Simulation summary

## Bi2 Cl1 Er1 O4 [P4/mmm, No. 123]
r2SCAN results
Vzz(Bi): -26.7 ×10²¹ V/m²
ηQ(Bi): 0.00
size of the Bi NMR quadrupolar coupling CQ: 272 MHz
highest zero-field quadrupole resonance frequency of the Bi nuclei: 45.4 MHz
Vzz(O): 6.26 ×10²¹ V/m²
ηQ(O): 0.97

## Ag2 Ba4 Rh1 [C2/m, No. 12]
r2SCAN results
Vzz(Rh): -4.01 ×10²¹ V/m²
ηQ(Rh): 0.48
Vzz(Ag): 6.14 ×10²¹ V/m²
ηQ(Ag): 0.06